Calculated properties

Ni(cyclo[CCHCHCHCH]) adsorbed on Si-terminated NiSi2(111) was studied in r2SCAN+rVV10//rev-vdW-DF2 (remark: the same calculation in rev-vdW-DF2 missed its lab check; some starts fell apart, so it may be short-lived), where its formation energy (against Ni(s), CH4(g) and H2(g)) equals 5.65 eV.
Within optB88-vdW//rev-vdW-DF2, CH3CNHC adsorbed on Ru(10-15) (remark: the same calculation in rev-vdW-DF2 missed its lab check) is found to have a formation energy (against CH4(g), NH3(g) and H2(g)) of 2.18 eV.
Within HISS, interstitial O in a-InGaZnO<sub>4</sub> at a reduced density of 5.24 g/cm³ (where the defect of charge 0 is a peroxide species, first O coordinated to Ga at 1.89 Å and Zn at 2.11 Å, second to Ga at 1.93 Å and Zn at 2.18 Å, E<sub>F</sub> at the bottom of the conduction band, with respect to 1/2 O<sub>2</sub>) (remark: a learned potential made the glass; not checked against measurements, and a related check on crystals missed; one site in one model) is found to have a formation energy (charge 0) of 0.59 eV and a formation energy (charge -2) of -2.36 eV.
CH3CH2C adsorbed on Si-terminated C49-TiSi2(021) (axes a < c < b) was studied in RPBE//rev-vdW-DF2 (remark: the same calculation in rev-vdW-DF2 missed its lab check), where its formation energy (against CH4(g) and H2(g)) equals 2.87 eV.
interstitial H near the interface of GeO2 on Ge(001) (6.3 Å into the Ge from interface 1, bonded to 2 Ge at charge +1, bonded to 1 Ge at charge -1, Fermi level at the VBM of Ge, against H2 molecules) was studied in HISS (remark: one site in one model; not checked against measurements), where its formation energy (charge +1) equals 1.15 eV and its formation energy (charge 0) equals 1.98 eV.
vacant O site near the boundary between non-crystalline HfO<sub>2</sub> and non-crystalline In<sub>3</sub>GaZn<sub>2</sub>O<sub>8</sub> (a-HfO<sub>2</sub> side, 4.3 Å from interface 2, site with 3 Hf nearest neighbors, Fermi level at the valence band maximum of a-In<sub>3</sub>GaZn<sub>2</sub>O<sub>8</sub>, O<sub>2</sub> molecule reference) was studied in hybrid DFT (HSE06) (remark: one site in one model; a lower structure may be missing; not checked against measurements), where its formation energy (charge +2) equals -2.14 eV.
Within hybrid DFT (HSE06), an interstitial N2 molecule in amorphous In2O3 (at a site beside a void where it rests at charge 0 as an N2 molecule, with N bonded to no metal, and N bonded to no metal, Fermi level at the conduction band minimum, against N2 gas) (remark: a learned potential made the glass; not checked against measurements; without dispersion; one site in one model) is found to have a formation energy (charge 0) of 1.54 eV.
CH2CH2OH adsorbed on Ir(111) precovered with 11.6 F per nm² (1.03 nm² cell) was studied in optB88-vdW//rev-vdW-DF2 (remark: the same calculation in rev-vdW-DF2 missed its lab check on clean surfaces), where its formation energy (against CH4(g), H2O(g) and H2(g)) equals -0.21 eV and its change in adsorption energy from the clean surface (positive if weaker) equals -1.33 eV.
Pt(cyclo[C(CH2)CHCHCHCH]) adsorbed on Si-terminated PtSi(011) (axes b < a < c) was studied in optB88-vdW//rev-vdW-DF2 (remark: the same calculation in rev-vdW-DF2 missed its lab check), where its formation energy (against Pt(s), CH4(g) and H2(g)) equals 5.06 eV.
Within HISS, an O vacancy near the interface of Hf0.5Zr0.5O2/SiO2 on Si(001) (2.2 Å into the amorphous SiO2 from interface 1, the upper (001) face of Si against SiO2, at a site bonded to 2 Si, Fermi level at the VBM of Si, against O2 molecules) (remark: one site in one model; not converged with the cell's size; not checked against measurements) is found to have a formation energy (charge +2) of 7.44 eV and a formation energy (charge +1) of 6.69 eV.
Within rev-vdW-DF2, SiH2N(C(CH3)(NCH(CH3)2))(CH(CH3)2) adsorbed on Co(0001) (remark: this method missed its lab check) is found to have a formation energy (against CH4(g), NH3(g), SiH4(g) and H2(g)) of 4.12 eV.
Within rev-vdW-DF2, SiCl<sub>2</sub>N(CH<sub>3</sub>)<sub>2</sub> on Si-terminated TiSi(210) (b < c < a setting) (remark: this method missed its lab check) is found to have a formation energy (against CH4(g), NH3(g), SiH4(g), HCl(g) and H2(g)) of -2.01 eV.